First-principles data

formula, space group, system, theory, remark, result
zincblende BP, F-43m, "Al interstitial defect (Al_i), charge state +2, 1 unpaired electron, free-carrier scattering neglected, defect concentration 1 × 10²⁰ cm⁻³", PBEsol (partly with r²SCAN force constants) + T-matrix and Boltzmann transport, "the same calculation in r2SCAN missed its lab check on dopants that give free carriers; leaves out scattering by the defect's spin or reorientation; from a small supercell, whose images affect the defect strongly; sensitive to a small gap between the defect's levels", ⟨τ_ph-def⁻¹⟩ at 1.5 THz 0.062 ns⁻¹; ⟨τ_ph-def⁻¹⟩ at 2 THz 0.21 ns⁻¹; ⟨τ_ph-def⁻¹⟩ at 3 THz 1.3 ns⁻¹; ⟨τ_ph-def⁻¹⟩ at 4 THz 5.9 ns⁻¹; ⟨τ_ph-def⁻¹⟩ at 6 THz 89 ns⁻¹; ⟨τ_ph-def⁻¹⟩ at 8 THz 130 ns⁻¹
the reaction RuCl2(CO)3* → RuCl2(CO)2* + CO* on Ru(0001) precovered with 23.6 B per nm², -, 1.02 nm² cell, harmonic transition-state theory on r²SCAN+rVV10//rev-vdW-DF2, "the same calculation in rev-vdW-DF2 missed its lab check on clean surfaces' barriers; the surface itself rearranges; the layer has a lower arrangement that the search missed; the barrier may be too high, as the path starts above the reactants' lowest state; the saddle has no imaginary mode on a rigid slab; the search may have missed a lower arrangement of the layer; a lower path, on which other bonds change too, may exist; may be too fast, as any rise to the separated fragments isn't counted", log₁₀ of the forward rate constant k_f (s⁻¹) at 200 °C 6.6; log₁₀ of the forward rate constant k_f (s⁻¹) at 300 °C 7.6; log₁₀ of the forward rate constant k_f (s⁻¹) at 400 °C 8.3
reaction of MoBr4 with CH3OH to form Mo(CH3O)Br3 and HBr in the gas phase, -, -, transition-state theory with Eckart tunneling on PBE0-D3(BJ)//ωB97X-D3(BJ), the same calculation in ωB97M-V missed its lab check on rates, log₁₀[k_∞(100 °C)/(cm³ molec⁻¹ s⁻¹)] -15.5; log₁₀[k_∞(200 °C)/(cm³ molec⁻¹ s⁻¹)] -15.1; log₁₀[k_∞(300 °C)/(cm³ molec⁻¹ s⁻¹)] -14.8; log₁₀[k_∞(400 °C)/(cm³ molec⁻¹ s⁻¹)] -14.6
clean Pd(111) single-crystal surface, -, "ordered monolayer of the carboxylic acid C5H10O2 (R-COOH → RCOO* + ½ H2, R = butyl), 4.36 molecules per square nanometre, with 2 in the computational cell", r²SCAN+rVV10 on rev-vdW-DF2 geometries, this kind of calculation missed its lab check; r2SCAN+rVV10's magnetism here may be an artefact; such changes were mostly too negative, work-function modification Δϕ due to the coating -1.15 eV
3C-SiC, -, "Au substituting for Si (AuSi), neutral defect with 3 unpaired electrons", HSE06 (partly with r²SCAN force constants) + T-matrix, "not checked against measurements; leaves out scattering by the defect's spin or reorientation; from a small supercell, whose images affect the defect strongly", "lowest resonant phonon-scattering frequency, sharp or broad, from the scattering phase shifts 3.0 THz"
Al-terminated γ-TiAl(110) with subsurface interstitial B, -, "indices of the four-atom cell, 1.5 B atoms/nm², most stable site 2.15 to 5 Å deep", rev-vdW-DF2, -, largest host-lattice atomic displacement u_max 0.18 Å; host strain energy E_strain 0.38 eV
β-Si3N4, -, "Se substituting for N (SeN), charge +2, spin 1/2, on the N site with 3 Si at a mean 1.73 Å, about C3h symmetry, nucleus: Si with 3 N at 1.68 to 1.69 Å and 1 Se at 2.25 Å, 2.25 Å from the atom with the most spin, mean of 3 alike", hybrid DFT (HSE06), -, site spin magnetisation (Voronoi-cell integration) 0.001 electrons; atomic s spin population ρ_s (PAW sphere) -0.001 electrons; local p-channel spin population (PAW-sphere projection) -0.004 electrons; d-orbital spin population in the atom's PAW sphere 0.001 electrons
TiSi2, Cmcm, "Cl interstitial defect (Cl_i), lowest-energy site, Cl coordinated by 4 Si and 3 Ti, host Si atoms pushed off their lattice sites, referenced to Cl2 gas", DFT (r2SCAN), not checked against measurements, solution energy E_sol excluding zero-point energy 5.99 eV; ZPE-corrected solution energy 6.04 eV
gaseous SiH2MeCl, -, name: chloro(methyl)silane, binary-encounter-Bethe (BEB) theory on G0W0 levels//ωB97X-D3(BJ), this method missed its lab check, total electron ionization (EI) cross-section maximum 10.5 Å²
amorphous Ga-Zn oxide (Ga:Zn = 1:1), -, "O atom (bonded to 3 Ga; 2.90 Å from the defect) at an O vacancy (charge +2; the missing O was bonded to 1 Ga and 2 Zn; nearest metals Zn at 2.5 Å, Zn at 2.5 Å, Ga at 2.8 Å, Ga at 3.1 Å and Ga at 3.4 Å)", HSE06 on r²SCAN geometries, such values missed their lab check; a learned potential made the glass; includes a lasting rearrangement of the glass, electric quadrupole coupling constant C_Q of the O-17 nucleus 5.29 MHz
"indium gallium oxide (amorphous, 2 In per 1 Ga)", -, "O atom (bonded to 3 In and 1 Ga; 3.71 Å from the defect) at an O vacancy holding one H (charge -1; as H on metal; the missing O was bonded to 2 In and 1 Ga; nearest metals Ga at 1.8 Å, In at 2.0 Å, In at 2.4 Å, In at 3.4 Å and In at 3.5 Å)", DFT (r2SCAN), "not checked against measurements; a learned potential made the glass; it may ionize in a larger cell; metals trap two of the electrons, and in HSE06 such forms are almost never as stable as charge +1; includes a lasting rearrangement of the glass; without the cell's charged background, about 0.2 eV higher per unit of positive charge; with the core hole its sign may differ", O 1s XPS binding energy shift (initial-state approximation) referenced to the mean of all O sites in the defect-free film -0.39 eV; initial-state O 1s core-level binding energy shift relative to the same atom in the defect-free structure 0.09 eV
gaseous NHtBu, -, name: tert-butylaminyl radical, binary-encounter-Bethe (BEB) theory on G0W0 levels//ωB97X-D3(BJ), not checked against measurements, electron energy E_max at peak ionization cross section 75 eV
AlH(CH3) adsorbed on Al-terminated RuAl(100) precovered with 1.9 chd per nm², -, "1.61 nm² cell, chd: 1,3-cyclohexadiene", r²SCAN+rVV10//rev-vdW-DF2, the same calculation in rev-vdW-DF2 missed its lab check on clean surfaces, "E_form (ref. Al(s), CH4(g)) 0.12 eV"
HfZrO4, Pc, "oxygen divacancy (VO–VO), two O sites: 2 Hf + 2 Zr at d̄ = 2.19 Å, and 2 Hf + 2 Zr at d̄ = 2.19 Å, M = 1 μB (q = +1), 0 μB (q = 0), metastable at q = +1", HISS, such values missed their lab check, "relaxation energy in charge state +1, from the equilibrium geometry of charge state 0 0.81 eV; S (q = +1, from the q = 0 geometry) 25; effective harmonic phonon energy of the q = +1 potential energy curve in the +1/0 configuration coordinate diagram 25 meV; relaxation energy in charge state 0, from the equilibrium geometry of charge state +1 0.85 eV; S (q = 0, from the q = +1 geometry) 25; effective harmonic phonon energy of the q = 0 potential energy curve in the +1/0 configuration coordinate diagram 26 meV"
zincblende ZnSe, F-43m, "In–vacancy complex (InZn–VSe), lowest formation energy configuration for each q", hybrid DFT (HSE06), not checked against measurements, "change in defect formation energy at -1.5% volumetric strain under hydrostatic deformation, charge state +1, Fermi level at the VBM 34 meV; change in defect formation energy at +1.5% volumetric strain under hydrostatic deformation, charge state +1, Fermi level at the VBM -51 meV; ΔE_f at +2% biaxial strain in the (001) plane, lowest-energy defect orientation, q = +1, E_F = E_VBM 20 meV; ΔE_form (+1% strain, uniaxial stress ∥ [110], q = +1, E_F at VBM, most stable orientation) 2 meV"
baddeleyite-type HfO2, -, "Sn–H complex (Sn_Hf–H_i), spin state with total moment 0 μB for defect charge +1 and 1 μB for defect charge 0", DD-r²SCAN + one-dimensional multiphonon theory with HSE06 coupling, "one charge is never the lowest (negative U); from an extrapolated curve; near or past the s-wave limit, so it only shows fast capture; such values missed their lab check badly, and real capture can be far faster", "σ_n (direct multiphonon, 300 K, q = +1) 2.6e-13 cm²"